Within PBEsol, KNaGeF6 (space group F-43m, cubic) is found to have a polycrystalline Poisson's ratio ν (Hill average) of 0.275, an aggregate compressional wave velocity VP of 4.475 km s⁻¹, a shear sound speed (polycrystalline) of 2.495 km s⁻¹ and a Debye temperature (elastic) of 334.5 K.
MgSn3Zn2O6 (space group Pm, monoclinic) (-0.5% biaxial strain in the (001) plane) was studied in PBE+D3(BJ), where its ΔE vs. the undeformed cell equals 0.345 meV atom⁻¹ and its average in-plane normal stress (+ tensile, − compressive) equals -0.532 GPa.
Within GFN1-xTB (tight binding), SnSi6Ge7 (space group R3, rhombohedral) is found to have a shear sound speed (polycrystalline) of 3.051 km s⁻¹ and a Debye temperature (elastic) of 353.1 K.
Pb3MgSnS5 (space group I4mm, tetragonal) was studied in HSEsol, where its theoretical direct gap Eg,dir equals 0.715 eV.